Calculated properties

| Formula | Space group | Case | Theory | Remark | net magnetization [Bohr magnetons per atom] |
|---|---|---|---|---|---|
| Co₂Pt₇ | P3̄1m | - | LDA | - | 0.64 |
| VPSe | Immm | - | PBEsol | - | 0.09 |
| Mn₄Co₂GaSi | P4̄m2 | -1.2% equibiaxial strain in (001) | MS-PBEl | doubtful | 0.62 |
| BaVCoP₂ | I4̄m2 | - | MN15-L | doubtful | 0.00 |